Task: estimate the PBE+D3(BJ) result for Ag₂GeO₄Pb [P3̄m1] (at 4 GPa).
Answer: theoretical electronic band gap 0.00 eV

Q: What does DFT-PBE give for BN₅Sc₄ [C2/m] (remark: doubtful: the gap is so narrow that the bands may be crossed or inverted)?
A: The theoretical electronic band gap is 0.10 eV.

Q: What does DFT (LDA) give for CuBiNH [R3m]?
A: The theoretical electronic band gap is 0.00 eV.

Q: What does HSE06@PBE give for GaIn₂P₃ [P3m1] (+0.5% biaxial strain in the (0001) plane)?
A: The theoretical electronic band gap is 1.28 eV.